compound  symmetry  system  method  remark  result
beta-GaSe  -  Na_Se defect, 1 in 16  DFT-LDA  doubtful: it includes the strain energy of another functional's geometry  ΔE_sub 1.8 eV
In3Al3P5Sb  Cm  neutral V_P defect (site 4 of 5), 36-atom cell, from the pure elements  r²SCAN  doubtful  defect formation energy 3.4 eV
YCo2Si2  I4/mmm  Fe_Co defect, 25% Fe  PBEsol+DMFT  -  max. long-lived d moment (PM state) 0.152 μB; largest instantaneous d-shell moment m_inst 1.674 μB
Mg5Zn4Al4  P-1  neutral V_Mg defect (4-fold site), 26-atom cell  SOGGA  -  average DOS within approximately ±0.4 eV of the Fermi level 0.387 states/eV per atom
Ti4Co  I4/m  Fe_Co defect, 1 in 5  SevenNet-l3i5 (machine-learned potential)  -  ΔE_sub 0.1 eV
TiNi5  Cmmm  -  GGA-PBEsol  -  Debye temperature from elastic constants 493.4 K
BeHg4Te5  -  film, in (010) orientation,, about 9 Å thick (on the ordered crystal's own axes), with Se for the outermost Te  r²SCAN  -  E_vac − E_VBM 5.4 eV
Ti2WCu(110) surface  P4/mmm  6.7 Å film  r²SCAN+SOC  -  average DOS within approximately ±0.2 eV of the Fermi level 1.010 states/eV per atom
Sc4MoAl3  I4/mmm  -  HSE  -  E_form -0.4 eV atom⁻¹
In4AlN2As3(11-20) surface  R3m  3.9 Å film  BLYP  doubtful: it includes the strain energy of another functional's geometry  γ_surf 0.2 J m-2
GaPbIO6(11-20) surface  P312  5.2 Å film  r²SCAN+rVV10  -  γ_surf 1.0 J m-2
Hf2SnS3Se3  P3m1  neutral V_S defect (site 2 of 3), 63-atom cell, from the pure elements  r²SCAN+D3(BJ)  -  defect formation energy 2.3 eV